Computed values

compound & space group & system & theory & remark & result \\
\hline
Fe-Co compound FeCo$_{3}$ & I4/mmm, tetragonal & neutral oxygen interstitial, 32-atom cell, Co-rich & BEEF-vdW & doubtful: it includes the strain energy of another functional's geometry & formation energy 0.49 eV \\
Hf$_{4}$ZrS$_{6}$Se$_{4}$ & P3m1, trigonal & neutral zirconium-on-hafnium antisite defect (site 2 of 4), 45-atom cell, from the pure elements & LDA & doubtful: it includes the strain energy of another functional's geometry & formation energy -0.04 eV \\
Mo-W-Au compound MoWAu$_{4}$ & Amm2, orthorhombic & - & r2SCAN & - & density of states within about 0.4 eV of the Fermi level 0.741 states/eV per atom; energy of mixing from MoAu2 and WAu2 in the Cmcm structure -1.007 meV/atom \\
lanthanum nickel copper germanide La$_{2}$NiCuGe$_{2}$ & P$\bar{6}$m2, hexagonal & (11$\bar{2}$0) surface plane, 6.2 Å film & HSE06 & - & computed band gap 0.00 eV \\
cesium potassium osmium fluoride CsKOs$_{2}$F$_{12}$ & R$\bar{3}$m, rhombohedral & - & r2SCANh & doubtful: it includes the strain energy of another functional's geometry & energy of mixing from CsOsF6 and KOsF6 in the R-3m structure 4.201 meV/atom \\
Mo-Pt compound Mo$_{5}$Pt$_{4}$ & I4/mmm, tetragonal & (110) surface plane, 11.8 Å film & r2SCAN & - & surface energy 2.30 J/m2 \\
Sr-Pd-Au compound Sr$_{3}$Pd$_{8}$Au & C2/m, monoclinic & neutral strontium-on-palladium antisite defect (7-fold site), 36-atom cell, from the pure elements & PBEsol & - & formation energy 0.69 eV \\
hafnium titanium sulfide Hf$_{3}$TiS$_{8}$ & R$\bar{3}$m, rhombohedral & nanosheet, 2 layers & r2SCAN+D3(BJ) & - & electron affinity 5.59 eV \\
Hf2TiSe6 & P-31m & sheet, 1 layer & r2SCAN+rVV10 & - & ionization potential 5.68 eV \\
Sr-Rh-Ga compound Sr$_{2}$RhGa & R3m, rhombohedral & (11$\bar{2}$0) surface plane, 4.3 Å film & r2SCAN+D3(BJ) & - & work function 2.48 eV \\
Hf5Te4 & I4/m & Cl substituting for Te, 1 in 12 & r2SCAN+D3(BJ)-ATM & - & density of states within about 0.4 eV of the Fermi level 0.509 states/eV per atom \\
iridium copper oxide Ir$_{2}$CuO$_{6}$ & P4$_{2}$/mnm, tetragonal & (100) surface plane, 4.5 Å film & r2SCAN & - & work function 6.35 eV \\
Sc4Co2Au & R-3m & (0001) surface, 7.1 Å film & HSE06 & - & computed band gap 0.00 eV \\
Mg2InN & R-3m & neutral In vacancy, 28-atom cell & r2SCAN & - & mean outward shift of the defect site's first shell of neighbours -0.050 Å; largest shift of a host atom 0.248 Å \\
magnesium lanthanum nickel silicide MgLaNi$_{2}$Si$_{2}$ & P$\bar{3}$m1, trigonal & - & PBEsol & - & density of states within about 0.2 eV of the Fermi level 0.637 states/eV per atom; shear modulus (Hill average) 62.38 GPa; Young's modulus (Hill average) 157.4 GPa; elastic constant C11 214.1 GPa; elastic constant C12 68.30 GPa; elastic constant C13 62.42 GPa \\
lead tin telluride PbSn$_{3}$Te$_{4}$ & Cmmm, orthorhombic & neutral tellurium-on-tin antisite defect (site 2 of 2), 32-atom cell, from the pure elements & optB86b-vdW & doubtful: it includes the strain energy of another functional's geometry & formation energy 1.44 eV \\